When Ag2PdSn (space group F-43m) is calculated with r²SCAN, the mean Bader charge on silver atoms is -0.02 e, the mean Bader charge on palladium atoms is -0.43 e and the mean Bader charge on tin atoms is 0.46 e. When La3ZnAl3Ge2 (space group P-62m) is calculated with r²SCAN, the mean Bader charge on lanthanum atoms is 1.32 e, the mean Bader charge on zinc atoms is -1.01 e, the mean Bader charge on aluminum atoms is 0.11 e and the mean Bader charge on germanium atoms is -1.63 e. When Zr4Ga3Al (space group Pmm2) is calculated with r²SCAN, the mean Bader charge on zirconium atoms is 1.30 e, the mean Bader charge on gallium atoms is -1.58 e and the mean Bader charge on aluminum atoms is -0.46 e. When NaGdTe2 (space group R-3m) is calculated with r2SCAN+rVV10, the mean Bader charge on sodium atoms is 0.86 e, the mean Bader charge on gadolinium atoms is 1.77 e and the mean Bader charge on tellurium atoms is -1.31 e. We ran r2SCAN+rVV10 on BiSn4Se5 (space group I4) and found that its mean Bader charge on bismuth atoms is 0.85 e, its mean Bader charge on tin atoms is 0.88 e and its mean Bader charge on selenium atoms is -0.88 e. We ran r²SCAN on SrMgPt2Ga4 (space group Amm2) and found that its mean Bader charge on strontium atoms is 1.33 e, its mean Bader charge on magnesium atoms is 1.58 e, its mean Bader charge on platinum atoms is -1.68 e and its mean Bader charge on gallium atoms is 0.11 e. We ran r²SCAN on Hf2ZnN (space group Cmcm) and found that its mean Bader charge on hafnium atoms is 1.47 e, its mean Bader charge on zinc atoms is -0.94 e and its mean Bader charge on nitrogen atoms is -2.00 e. We ran r²SCAN on La6RuIrPt2 (space group R3) and found that its mean Bader charge on lanthanum atoms is 1.25 e, its mean Bader charge on ruthenium atoms is -1.83 e, its mean Bader charge on iridium atoms is -1.97 e and its mean Bader charge on platinum atoms is -1.85 e. When LaAlSe2 (space group Pm) is calculated with r²SCAN, the mean Bader charge on lanthanum atoms is 1.67 e, the mean Bader charge on aluminum atoms is 1.12 e and the mean Bader charge on selenium atoms is -1.39 e. We ran r²SCAN on Sc3N2S (space group P6_3/mmc) and found that its mean Bader charge on scandium atoms is 1.77 e, its mean Bader charge on nitrogen atoms is -1.96 e and its mean Bader charge on sulfur atoms is -1.39 e. We ran r²SCAN on Mg2Ag7ZnSb2 (space group Cmmm) and found that its mean Bader charge on magnesium atoms is 1.59 e, its mean Bader charge on silver atoms is -0.24 e, its mean Bader charge on zinc atoms is 0.36 e and its mean Bader charge on antimony atoms is -0.92 e. When SrCa14Y (space group Amm2) is calculated with r²SCAN, the mean Bader charge on strontium atoms is 0.81 e and the mean Bader charge on yttrium atoms is -3.65 e. We ran r²SCAN on CaAuSi (space group Imm2) and found that its mean Bader charge on calcium atoms is 1.40 e, its mean Bader charge on gold atoms is -1.20 e and its mean Bader charge on silicon atoms is -0.20 e. We ran r2SCAN+U on W4O4(PO4)5 (space group Cc) and found that its mean Bader charge on tungsten atoms is 3.16 e, its mean Bader charge on phosphorus atoms is 3.92 e and its mean Bader charge on oxygen atoms is -1.34 e. When La3Au2Ga9 (space group Immm) is calculated with r²SCAN, the mean Bader charge on lanthanum atoms is 1.43 e, the mean Bader charge on gold atoms is -1.06 e and the mean Bader charge on gallium atoms is -0.24 e. When C8HKN4O2 (space group P2_1/c) is calculated with r2SCAN+rVV10, the mean Bader charge on potassium atoms is 0.90 e, the mean Bader charge on carbon atoms is 0.78 e, the mean Bader charge on oxygen atoms is -1.22 e, the mean Bader charge on nitrogen atoms is -1.30 e and the mean Bader charge on hydrogen atoms is 0.51 e. When MgZn4Ga2 (space group P-1) is calculated with r²SCAN, the mean Bader charge on magnesium atoms is 1.55 e, the mean Bader charge on zinc atoms is -0.08 e and the mean Bader charge on gallium atoms is -0.61 e. We ran r²SCAN on Ru2CrGa (space group P4/mmm) and found that its mean Bader charge on ruthenium atoms is -0.69 e, its mean Bader charge on chromium atoms is 0.91 e and its mean Bader charge on gallium atoms is 0.48 e. We ran r²SCAN on Ni4PtAl (space group C2/m) and found that its mean Bader charge on nickel atoms is -0.16 e, its mean Bader charge on platinum atoms is -1.45 e and its mean Bader charge on aluminum atoms is 2.09 e. We ran r²SCAN on MgIn5Ga2 (space group I4/mmm) and found that its mean Bader charge on magnesium atoms is 1.44 e, its mean Bader charge on indium atoms is -0.24 e and its mean Bader charge on gallium atoms is -0.13 e. When MgTi5In2 (space group Amm2) is calculated with r²SCAN, the mean Bader charge on magnesium atoms is 1.48 e, the mean Bader charge on titanium atoms is 0.44 e and the mean Bader charge on indium atoms is -1.84 e. When NaMgTiCl6 (space group C2/c) is calculated with r2SCAN+U, the mean Bader charge on sodium atoms is 0.90 e, the mean Bader charge on magnesium atoms is 1.74 e, the mean Bader charge on titanium atoms is 1.94 e and the mean Bader charge on chlorine atoms is -0.76 e. We ran r2SCAN+rVV10 on SrPt3Bi3 (space group P63/m) and found that its mean Bader charge on strontium atoms is 1.44 e, its mean Bader charge on platinum atoms is -0.93 e and its mean Bader charge on bismuth atoms is 0.45 e. We ran r2SCAN+rVV10 on Cs2Li2PaTe4 (space group C2/m) and found that its mean Bader charge on cesium atoms is 0.77 e, its mean Bader charge on lithium atoms is 0.87 e, its mean Bader charge on protactinium atoms is 1.93 e and its mean Bader charge on tellurium atoms is -1.30 e. We ran r²SCAN on Ca2Pt4AlGe3 (space group P-4m2) and found that its mean Bader charge on calcium atoms is 1.45 e, its mean Bader charge on platinum atoms is -1.42 e, its mean Bader charge on aluminum atoms is 1.93 e and its mean Bader charge on germanium atoms is 0.28 e. We ran r2SCAN+rVV10 on K3BeZr6Cl15 (space group C2/c) and found that its mean Bader charge on potassium atoms is 0.89 e, its mean Bader charge on beryllium atoms is -1.31 e, its mean Bader charge on zirconium atoms is 1.64 e and its mean Bader charge on chlorine atoms is -0.75 e. When W(PO4)2 (space group P-3m1) is calculated with r2SCAN+rVV10, the mean Bader charge on tungsten atoms is 3.32 e, the mean Bader charge on phosphorus atoms is 3.90 e and the mean Bader charge on oxygen atoms is -1.39 e. When NaLi3Zn4F12 (space group Im-3) is calculated with r²SCAN, the mean Bader charge on sodium atoms is 0.92 e, the mean Bader charge on lithium atoms is 0.93 e, the mean Bader charge on zinc atoms is 1.51 e and the mean Bader charge on fluorine atoms is -0.81 e. When LaMnSi2 (space group Cmcm) is calculated with r²SCAN, the mean Bader charge on lanthanum atoms is 1.44 e, the mean Bader charge on manganese atoms is 0.37 e and the mean Bader charge on silicon atoms is -0.91 e. We ran r²SCAN on CaLaON (space group R3m) and found that its mean Bader charge on calcium atoms is 1.51 e, its mean Bader charge on lanthanum atoms is 1.84 e, its mean Bader charge on oxygen atoms is -1.49 e and its mean Bader charge on nitrogen atoms is -1.86 e. We ran r²SCAN on Y2MgNi2 (space group Cmmm) and found that its mean Bader charge on yttrium atoms is 1.46 e, its mean Bader charge on magnesium atoms is 0.31 e and its mean Bader charge on nickel atoms is -1.61 e. When HfZrRhIr (space group F-43m) is calculated with r²SCAN, the mean Bader charge on hafnium atoms is 1.68 e, the mean Bader charge on zirconium atoms is 1.68 e, the mean Bader charge on rhodium atoms is -1.32 e and the mean Bader charge on iridium atoms is -2.04 e.